When CaAgSb (Pnma) (+0.5% biaxial strain in the (001) plane) is calculated with DFT-r2SCAN, the calculated direct band gap is 0.541 eV. We ran HSE06@PBE on chalcopyrite BeSiN2 and found that its calculated direct band gap is 4.915 eV.